formula, space group, experiment, method, result
Ag16Cd7GaMoSi7Te8Se24, Cm, -, r²SCAN+rVV10, density 5.71 g/cm3; energy relative to competing phases 102 meV per atom; cohesive energy of the solid 3.25 eV per atom; D(EF) 0.00 per eV per atom
Sc-Rh-Bi compound Sc2Rh3Bi2, "P4/mmm, #123", -, r2SCAN, density 9.19 g/cm3; cohesive energy of the solid 4.78 eV per atom; D(EF) 0.586 per eV per atom
rubidium tungsten oxide Rb2W2O7, "P-1, #2", -, r2SCAN, density 5.58 g/cm3; energy relative to competing phases 19 meV per atom; cohesive energy of the solid 5.75 eV per atom
Ca(BF4)2, "I-4m2, #119", -, r2SCAN, density 2.65 g/cm3; energy relative to competing phases 25 meV per atom; cohesive energy of the solid 5.39 eV per atom
AcZrO2N, "Pc, #7", -, r2SCAN, density 8.16 g/cm3; energy relative to competing phases 5 meV per atom; cohesive energy of the solid 6.98 eV per atom
AlAsO4, "P21/c, #14", "AlAsO4 (trigonal, P3121): density 3.25 g/cm³ (298 K)", r2SCAN, density 4.04 g/cm3; energy relative to competing phases 20 meV per atom; cohesive energy of the solid 5.13 eV per atom
Ta-Ni-Pd-Au compound TaNiPd4Au4, "Cmmm, #65", -, PBEsol, density 15.75 g/cm3; energy relative to competing phases 2 meV per atom; D(EF) 0.43 per eV per atom
LiIn2AsSe2, "I-4m2, #119", -, r²SCAN+rVV10, density 4.89 g/cm3; energy relative to competing phases 8 meV per atom; cohesive energy of the solid 3.36 eV per atom
lanthanum cobalt nickel silicide LaCo8NiSi4, "I4/mcm, #140", -, r2SCAN, density 7.49 g/cm3; energy relative to competing phases 7 meV per atom; cohesive energy of the solid 5.05 eV per atom; D(EF) 0.45 per eV per atom
cesium nickel germanide CsNi3Ge3, "P-3m1, #164", -, r²SCAN+rVV10, density 5.19 g/cm3; energy relative to competing phases 105 meV per atom; cohesive energy of the solid 4.15 eV per atom; D(EF) 0.46 per eV per atom
Mn-Fe-Co compound MnFe5Co6, "Immm, #71", -, r2SCAN, density 8.27 g/cm3; energy relative to competing phases -5 meV per atom; cohesive energy of the solid 4.81 eV per atom; D(EF) 0.18 per eV per atom
cesium silver antimonide CsAg4Sb2, "R-3m, #166", -, r²SCAN+rVV10, density 7.18 g/cm3; energy relative to competing phases 19 meV per atom; cohesive energy of the solid 2.89 eV per atom; D(EF) 0.26 per eV per atom
chromium titanium tungsten oxide Cr3Ti2WO16, "P-1, #2", -, r²SCAN+rVV10, density 4.07 g/cm3; energy relative to competing phases 21 meV per atom; cohesive energy of the solid 5.66 eV per atom
Sr3YBiSe3, I-43m, -, r2SCAN, density 5.32 g/cm3; energy relative to competing phases 49 meV per atom; cohesive energy of the solid 4.44 eV per atom
cesium scandium hafnium sulfide CsSc9Hf5S24, "P2/m, #10", -, r²SCAN+rVV10, density 3.63 g/cm3; cohesive energy of the solid 5.77 eV per atom
Cu3Cd2In3Si4S16, P-4, -, r2SCAN, density 3.65 g/cm3; energy relative to competing phases 4 meV per atom; cohesive energy of the solid 3.83 eV per atom
TlGeAsO6, "P-31c, #163", -, r²SCAN+rVV10, density 7.53 g/cm3; energy relative to competing phases -23 meV per atom; cohesive energy of the solid 4.37 eV per atom
sodium copper chloride Na4CuCl5, "P3m1, #156", -, r2SCAN, density 2.56 g/cm3; energy relative to competing phases 43 meV per atom; cohesive energy of the solid 3.23 eV per atom
barium lanthanum oxide Ba24LaO25, "I4/m, #87", -, SCAN, density 6.07 g/cm3; D(EF) 0.11 per eV per atom
Na-La-Pd compound NaLa4Pd15, "R3m, #160", -, r2SCAN, density 9.56 g/cm3; energy relative to competing phases 16 meV per atom; cohesive energy of the solid 4.60 eV per atom; D(EF) 0.45 per eV per atom
lutetium scandium indium oxide LuScIn4O4, "R-3m, #166", -, r2SCAN, density 6.81 g/cm3; energy relative to competing phases 84 meV per atom; cohesive energy of the solid 5.09 eV per atom; D(EF) 0.15 per eV per atom
Gd4Cr4SiO20, "C2/m, #12", -, r2SCAN, density 4.92 g/cm3; energy relative to competing phases 16 meV per atom; cohesive energy of the solid 5.84 eV per atom
AgCuZnSnO4, "I-4, #82", -, r²SCAN+rVV10, density 6.38 g/cm3; energy relative to competing phases 315 meV per atom; cohesive energy of the solid 4.02 eV per atom; D(EF) 0.29 per eV per atom
tungsten aluminum silicide W2Al3Si, "C2221, #20", -, r2SCAN, density 9.01 g/cm3; energy relative to competing phases 53 meV per atom; cohesive energy of the solid 5.39 eV per atom; D(EF) 0.35 per eV per atom